r2SCAN meta-GGA gives YPbGe (Pm) a mean atomic volume of 25.1 Å³/atom.

SCAN+rVV10 predicts that SnWS2Se2 (P-6m2) has a mean atomic volume of 21.6 Å³/atom.

AM05 predicts that CdTiN2 (R-3m) (remark: without LO-TO splitting) has a highest optical phonon frequency at Γ of 610 1/cm.

r2SCAN meta-GGA predicts that IrRh2Al3 (P4/mmm) has a formation energy per atom of -1.13 eV/atom.

HSE06 hybrid DFT predicts that Sc2InAl2N5 (R-3m) (remark: doubtful: it includes the strain energy of another functional's geometry) has a formation energy per atom of -1.22 eV/atom.

r2SCAN meta-GGA gives FeRh2In (R-3m) (remark: not the ground state) an average DOS within approximately ±0.4 eV of the Fermi level of 0.592 states/eV per atom, an ω_max(Γ) of the simulation cell of 215.2 1/cm and a largest on-site spin moment of 3.552 μB.

MACE-MPA-0 (machine-learned potential) predicts that K2Cd2OSe2 (C2/m) has a bulk modulus of 22 GPa.

AK13 gives antifluorite magnesium methanide ((110)-plane biaxial strain: +1.5%) an average high-frequency dielectric constant of 8.107 and a long-wavelength index of refraction (isotropic average) of 2.847.

PET-MAD-S 1.6 (machine-learned potential) gives Ga3Al5P8 (P3m1) an average lattice thermal conductivity at 300 K of 46.54 W m-1 K-1, a lattice contribution to the thermal conductivity normal to the c axis at 300 K of 55.22 W m-1 K-1, a c-axis lattice thermal conductivity at 300 K of 29.19 W m-1 K-1 and a mean κ_lat of the monoisotopic crystal at T = 300 K of 47.37 W m-1 K-1.

HSE06 hybrid DFT predicts that Ag2SnSTeSe (Cc) (remark: doubtful: it includes the strain energy of another functional's geometry) has an excess enthalpy over a mechanical mixture of Cmc21 Ag2SnSSe2 and Cmc21 Ag2SnSTe2 of 1.956 meV/atom.

HSE06 hybrid DFT gives Ti3GaAl2 (Cmmm) a formation energy per atom of -0.48 eV/atom.

WC gives Y2ZnIn (P4/mmm) (-1.2% [001] uniaxial strain) an average DOS within approximately ±0.2 eV of the Fermi level of 0.737 states/eV per atom and a mean Fermi speed of 3.111 10⁵ m/s.

GGA-PBEsol gives LaIr2Ga2 (I4/mmm) a bulk resistivity at room temperature of 19.4 μΩ cm.

Stillinger-Weber (force field) predicts that Hg2Cd4TeSSe4 (Cm) has a mean atomic volume of 28.3 Å³/atom.

HSE06 hybrid DFT gives Ir2RhAl3 (Cmmm) ((001)-plane biaxial strain: -1%) (remark: without LO-TO splitting) a highest optical phonon frequency at Γ of 381 1/cm.

r2SCAN meta-GGA predicts that Ca2LaNbO6 (R3) has a mean atomic volume of 14.4 Å³/atom.